{"formula": "Sn2SSe3", "sg": "Cm", "case": "sheet, 1 layer", "xc": "HISS", "remark": "doubtful", "ionization energy [eV]": 6.9}